DFT results

Compound, Space group, System, Method, Remark, Result, measured
MgTiN2, "P6_3/mmc, #194", -, r2SCAN+rVV10, -, energy of formation -1.4 eV/atom, -
As2Se2S, C2/m, -, r2SCAN+D4, -, static permittivity that screens a point charge 42.6, -
NaLi6Pb8Cl24(010) slab, "P-1, #2", -, r2SCAN, perhaps lowered by a distortion, surface energy 0.2 J/m2, -
NaLi3Mg4Sb4, P-43m, -, r2SCAN+rVV10, -, net moment 0.0 μB/atom, -
LiSrAlF6, "P-31c, #163", -, r2SCAN, -, shear modulus 32 GPa; Young's modulus 82 GPa, "Young's modulus = 109 GPa (trigonal, 300 K)"
Sr2(AsO4)Cl, "Pbcm, #57", -, derived from a search for surface states (r2SCAN), -, share of the crystal's semilocal gap that the face keeps 98 %, -
KAl11O17, P63/mmc, (0001) surface, r2SCAN, -, ionization energy 4.3 eV, -
CdBeS2, "I-42d, #122", -, HSE06, -, computed band gap 3.6 eV, -
SmFe2Si2(103) slab, "I4/mmm, #139", -, r2SCAN, -, surface energy 1.6 J/m2, -
Cu29Se16, "Pm, #6", -, r2SCAN, -, volume 17 Å³/atom, -
HgGa2F6, "Fd-3m, #227", -, r2SCAN+rVV10, -, net moment 0.0 μB/atom, -
Zr36O37, Amm2, -, r2SCAN, -, density 6.90 g/cm³; energy above competing phases 10 meV/atom; cohesive energy 7.18 eV/atom; states at Fermi level 0.02 per eV per atom, -
CaPbMg14Te16, P-4m2, interstitial H, the study of a defect in DD-RSH-CAM (with r2SCAN's lattice and size correction), -, "formation energy of interstitial H⁺ at the valence-band top, from H2 gas, by DD-RSH-CAM 1.15 eV", -
SrZrW2N6, C2/c, (110) surface, r2SCAN, perhaps lowered by a distortion, surface energy 1.2 J/m2, -
Cd4SeS3, I4/mmm, -, r2SCAN, -, volume 21 Å³/atom, -
HfMo7, C2/m, -, r2SCAN, -, lowest plasma frequency of any direction 5.78 eV; highest plasma frequency of any direction 6.56 eV; plasma frequency along a 6.55 eV; plasma frequency along b 5.78 eV; plasma frequency along c 6.20 eV; root-mean-square Fermi velocity 7.36 10⁵ m/s, -